AcSCl (F-43m), Br substituting for Cl, 1 in 16 by HSE06 → calculated widest band gap in the vicinity of the Fermi level 4.644 eV, calculated HOMO-LUMO energy gap ΔE_HL 4.644 eV